1. GaAl3Sb4 [R3m]: PBE cell volume per atom 30.2 Å3/atom
2. NbW [Pm-3m]: r2SCAN cell volume per atom 16.8 Å3/atom
3. InGa2N3 [Cmc21]: r²SCAN+D3(BJ) cell volume per atom 12.5 Å3/atom
4. monoclinic PdNi₄ [C2/m]: PBE cell volume per atom 12.0 Å3/atom